Calculated properties

Task: estimate the DFT (r2SCAN) result for tetragonal Mg2Fe3GeSi2N8 (space group P-4).
Answer: enthalpy of formation -0.68 eV per atom

Task: estimate the DFT (r2SCAN) result for trigonal Ga5N4 (space group P3m1).
Answer: enthalpy of formation -0.48 eV per atom

Q: What does DFT (r2SCAN) give for hexagonal RaNiO3 (space group P6_3/mmc)?
A: The enthalpy of formation is -1.72 eV per atom.

Task: estimate the DFT (r2SCAN) result for tetragonal VS2 (space group I4/m).
Answer: enthalpy of formation -0.97 eV per atom

Task: estimate the HSE06+D3 result for rhombohedral ordered Mg0.5Cd0.5S (space group R3m).
Answer: enthalpy of formation -1.11 eV per atom

Q: What does DFT (r2SCAN) give for rhombohedral Ti2Co2Ir2BeZn (space group R-3m)?
A: The enthalpy of formation is -0.55 eV per atom.

Q: What does r²SCAN+rVV10 give for tetragonal Zn2BiSb3 (space group P4_1)?
A: The enthalpy of formation is 0.01 eV per atom.

Task: estimate the DFT (r2SCAN) result for La3YGa4O12 (space group R3c).
Answer: enthalpy of formation -2.95 eV per atom

Q: What does DFT (r2SCAN) give for Gd8Sc8W7TeO48 (space group P1)?
A: The enthalpy of formation is -3.16 eV per atom.

Task: estimate the DFT (r2SCAN) result for Y2CrO6 (space group P42/nnm).
Answer: enthalpy of formation -3.00 eV per atom

Task: estimate the DFT (LDA) result for rhombohedral AlTi4N5 (space group R-3m).
Answer: enthalpy of formation -2.02 eV per atom

Task: estimate the r²SCAN+U result for cubic Cd2Ni3TeO8 (space group P4_332).
Answer: enthalpy of formation -1.31 eV per atom